Calculated properties

HSE06 run on monoclinic HfO2 (space group P21/c), Tc on Hf's site, charge -2, spin 1/2, about C1 symmetry, nucleus: O with 3 Hf at 2.08 to 2.23 Å and 1 Tc at 2.27 Å, 2.27 Å from the atom with the most spin finished: atomic p spin population ρ_p (PAW sphere) = 0.006 electrons